Formula  Symmetry  Functional  Remark  Net magnetic moment [μB per atom]
CsAu2Ge2 (cesium gold germanide)  I4/mmm, #139  PBE  -  0.00
NaW4P5  P63/mmc  PBE  -  0.00
Ba4PtO6 (barium platinum oxide)  R-3c, #167  r2SCAN  -  0.00
Ir2Sb (iridium antimonide)  Fd-3m, #227  PBE  -  0.00
MoFeP (molybdenum iron phosphide)  Pnma, #62  r2SCAN  the magnetic order is undecided  0.00
orthorhombic sodium hydroxide  -  r2SCAN+rVV10  -  0.00
Mg3Ti2O5 (magnesium titanium oxide)  I4/mmm, #139  r2SCAN  the magnetic order is undecided  0.04
BaOs2P2 (barium osmium phosphide)  I4/mmm, #139  PBE  -  0.00
MoLuO4Cl  P-1, #2  r2SCAN  -  0.00
Hf3In6Sn3B4 (hafnium indium tin boride)  P-3m1, #164  r2SCAN  -  0.00
ordered Cs0.4Rb0.6ScO2  C2/m, #12  r2SCAN+rVV10  -  0.00
ordered Ba0.75Ca0.25Nd2PdO5  I4, #79  r2SCAN  4f moments left out  0.00
PrPt2H2 (praseodymium platinum hydride)  P6/mmm, #191  r2SCAN  4f moments left out  0.00
Pd2PtSn3 intermetallic  Cmcm, #63  r2SCAN  -  0.00
ZnNiF6  P21/c  r2SCAN+rVV10  -  0.00
TaCo2Ni intermetallic  C2/m, #12  r2SCAN  -  0.33
FeNiSi (iron nickel silicide)  Pnma, #62  r2SCAN  -  0.00
Gd2Co3P4 (gadolinium cobalt phosphide)  P-4m2, #115  r2SCAN  the magnetic order is undecided  1.63
TlPd2Se3  R-3m  PBEsol  -  0.00
TlGaF6 (thallium gallium fluoride)  R-3, #148  r2SCAN+rVV10  -  0.00
Nd3Ag4Si4 (neodymium silver silicide)  Immm, #71  r2SCAN  4f moments left out  0.00
Y3CNF2  R3m, #160  r2SCAN  -  0.00
TmNi2In intermetallic  Pmma, #51  r2SCAN  4f moments left out  0.00
TiRu2Ge2 (titanium ruthenium germanide)  P4/mmm, #123  r2SCAN  -  0.00